DFT results

Q: What does SCAN+rVV10 give for monoclinic Au3Cl3Cs3KRb2 (Cm, #8)?
A: The mixing energy relative to CsRbAuCl and CsKAuCl in the R3m structure is 1.007 meV/atom.